When monoclinic Al₂ZnTe₂Se₂ (C2) is calculated with r2SCAN+rVV10, the centroid of the occupied Te 5p PDOS (E_VBM = 0) is -2.20 eV, the occupation n_4p per Se atom is 4.7 and the centroid of the occupied Se 4p PDOS (E_VBM = 0) is -2.83 eV.
When tetragonal BiCs₄SbCl₁₂ (I4₁/amd) is calculated with r2SCAN+rVV10, the centroid of the occupied Sb 5s PDOS (E_VBM = 0) is -9.70 eV, the occupation n_5p per Sb atom is 2.2, the occupation n_3p per Cl atom is 5.5 and the centroid of the occupied Cl 3p PDOS (E_VBM = 0) is -2.45 eV.
We ran r2SCAN+rVV10 on trigonal MgTlCsBr₆ (P312) and found that its centroid of the occupied Br 4p PDOS (E_VBM = 0) is -1.07 eV.
We ran r2SCAN+rVV10 on monoclinic In₄HgBr₄ (C2/m) and found that its centroid of the occupied Br 4p PDOS (E_VBM = 0) is -3.05 eV.
When HgIn2IBr (C2/m) is calculated with r2SCAN+rVV10, the centroid of the occupied I 5p PDOS (E_VBM = 0) is -2.93 eV, the occupation n_4p per Br atom is 5.3 and the centroid of the occupied Br 4p PDOS (E_VBM = 0) is -3.60 eV.
We ran r2SCAN+rVV10 on monoclinic Rb₄Sb₂S₅ (Cm) and found that its centroid of the occupied S 3p PDOS (E_VBM = 0) is -1.55 eV.
We ran r2SCAN+rVV10 on rhombohedral TlCsIBr (R3m) and found that its centroid of the occupied I 5p PDOS (E_VBM = 0) is -0.95 eV, its occupation n_4p per Br atom is 5.6 and its centroid of the occupied Br 4p PDOS (E_VBM = 0) is -1.34 eV.
When trigonal NpAgNaCl₆ (P3̄1c) is calculated with r2SCAN+U, the centroid of the occupied Cl 3p PDOS (E_VBM = 0) is -2.15 eV.
When orthorhombic PuIBrCl (Imm2) is calculated with r2SCAN+rVV10, the centroid of the occupied Br 4p PDOS (E_VBM = 0) is -2.97 eV, the occupation n_3p per Cl atom is 5.3 and the centroid of the occupied Cl 3p PDOS (E_VBM = 0) is -3.44 eV.
When AgSnSbTe3 (P21/m) is calculated with r2SCAN+rVV10, the centroid of the occupied Sb 5s PDOS (E_VBM = 0) is -8.97 eV, the occupation n_5p per Sb atom is 2.8, the occupation n_5s per Te atom is 1.8, the centroid of the occupied Te 5s PDOS (E_VBM = 0) is -11.18 eV, the occupation n_5p per Te atom is 4.4 and the centroid of the occupied Te 5p PDOS (E_VBM = 0) is -2.65 eV.
When Cs2AgErCl6 (Fm-3m) is calculated with r2SCAN+rVV10, the centroid of the occupied Cl 3p PDOS (E_VBM = 0) is -2.28 eV.
When Ba2CeCdSe5 (Cmc21) is calculated with r2SCAN+rVV10, the centroid of the occupied Cd 4d PDOS (E_VBM = 0) is -7.73 eV, the occupation n_4p per Se atom is 5.0 and the centroid of the occupied Se 4p PDOS (E_VBM = 0) is -1.47 eV.
When orthorhombic Cs₅AsS₄Cl₂ (Amm2) is calculated with r2SCAN+rVV10, the centroid of the occupied S 3p PDOS (E_VBM = 0) is -1.17 eV, the occupation n_3p per Cl atom is 5.8 and the centroid of the occupied Cl 3p PDOS (E_VBM = 0) is -2.01 eV.
When monoclinic Ag₃TlNa₂Cl₆ (C2/m) is calculated with r2SCAN+rVV10, the centroid of the occupied Cl 3p PDOS (E_VBM = 0) is -3.25 eV.
When monoclinic InMnIBr₄ (C2/m) is calculated with r2SCAN+U+rVV10, the centroid of the occupied I 5p PDOS (E_VBM = 0) is -1.26 eV, the occupation n_4p per Br atom is 5.4 and the centroid of the occupied Br 4p PDOS (E_VBM = 0) is -1.93 eV.
We ran r2SCAN+rVV10 on Cs2AgNp3S8 (P1) and found that its centroid of the occupied Np 5f PDOS (E_VBM = 0) is -1.12 eV, its occupation n_3p per S atom is 4.5 and its centroid of the occupied S 3p PDOS (E_VBM = 0) is -2.37 eV.
We ran r2SCAN+rVV10 on orthorhombic BiEu₂SrNa₃Sb₂ (Amm2) and found that its centroid of the occupied Bi 6p PDOS (E_VBM = 0) is -2.10 eV, its occupation n_5s per Sb atom is 1.6, its centroid of the occupied Sb 5s PDOS (E_VBM = 0) is -9.02 eV, its occupation n_5p per Sb atom is 4.4 and its centroid of the occupied Sb 5p PDOS (E_VBM = 0) is -2.13 eV.
We ran r2SCAN+rVV10 on monoclinic Cs₂SbHCl₆ (Cm) and found that its centroid of the occupied H 1s PDOS (E_VBM = 0) is -6.19 eV, its occupation n_3p per Cl atom is 5.5 and its centroid of the occupied Cl 3p PDOS (E_VBM = 0) is -2.38 eV.
When orthorhombic Sc₂TeS₂ (Immm) is calculated with r2SCAN+rVV10, the centroid of the occupied S 3p PDOS (E_VBM = 0) is -3.07 eV.
When cubic TlLiCs₂Br₆ (Fm3̄m) is calculated with r2SCAN+rVV10, the centroid of the occupied Br 4p PDOS (E_VBM = 0) is -1.13 eV.
When HgGeSe (P3m1) is calculated with r2SCAN+rVV10, the centroid of the occupied Se 4p PDOS (E_VBM = 0) is -3.77 eV.
When monoclinic Sc₂MnRb₃Se₆ (C2/m) is calculated with r2SCAN+rVV10, the centroid of the occupied Se 4p PDOS (E_VBM = 0) is -2.14 eV.
When TlHgIBr2 (P21/m) is calculated with r2SCAN+rVV10, the centroid of the occupied I 5p PDOS (E_VBM = 0) is -1.36 eV, the occupation n_4p per Br atom is 5.5 and the centroid of the occupied Br 4p PDOS (E_VBM = 0) is -1.65 eV.
We ran r2SCAN+rVV10 on orthorhombic SnInRb₂Br₅ (Cmc2₁) and found that its centroid of the occupied Sn 5s PDOS (E_VBM = 0) is -5.68 eV, its occupation n_5p per Sn atom is 1.5, its occupation n_4p per Br atom is 5.5 and its centroid of the occupied Br 4p PDOS (E_VBM = 0) is -2.96 eV.
We ran r2SCAN+U+rVV10 on monoclinic TiCrTlCl₆ (C2/c) and found that its centroid of the occupied Ti 3d PDOS (E_VBM = 0) is -3.13 eV, its occupation n_3p per Cl atom is 5.5 and its centroid of the occupied Cl 3p PDOS (E_VBM = 0) is -3.86 eV.
When RbAuPaSe3 (Cmcm) is calculated with r2SCAN+rVV10, the centroid of the occupied Pa 5f PDOS (E_VBM = 0) is -0.97 eV, the occupation n_4p per Se atom is 4.6 and the centroid of the occupied Se 4p PDOS (E_VBM = 0) is -3.40 eV.
When monoclinic LaKGeSe₄ (P2₁) is calculated with r2SCAN+rVV10, the centroid of the occupied Ge 4s PDOS (E_VBM = 0) is -9.39 eV, the occupation n_4p per Ge atom is 2.3, the occupation n_4p per Se atom is 4.6 and the centroid of the occupied Se 4p PDOS (E_VBM = 0) is -1.81 eV.
We ran r2SCAN+rVV10 on triclinic Ga₂HgLi₂Cl₆ (P1̄) and found that its centroid of the occupied Cl 3p PDOS (E_VBM = 0) is -2.89 eV.
When Cs2LiPaSe4 (P2/m) is calculated with r2SCAN+rVV10, the centroid of the occupied Se 4p PDOS (E_VBM = 0) is -1.48 eV.
We ran r2SCAN+rVV10 on rhombohedral NaCmTe₂ (R3̄m) and found that its centroid of the occupied Te 5p PDOS (E_VBM = 0) is -1.70 eV.
When rhombohedral SnCr₃Na₃S₈ (R3̄m) is calculated with r²SCAN, the centroid of the occupied S 3p PDOS (E_VBM = 0) is -2.30 eV.
We ran r²SCAN on monoclinic FeTlS₂ (C2/m) and found that its centroid of the occupied S 3p PDOS (E_VBM = 0) is -2.60 eV.